First-principles data

hexagonal tantalum aluminum carbide (Ta₂AlC) (space group P6₃/mmc), vacancy-mediated Li diffusion, on Al's site, paired with a vacancy of Al | r²SCAN | magnetic moment of Li (at the transition state): 0 μB | relaxation volume (at the transition state): 2.3 Å³ | shortest Li-Al distance (at the transition state): 2.46 Å | shortest Li-Ta distance (at the transition state): 2.64 Å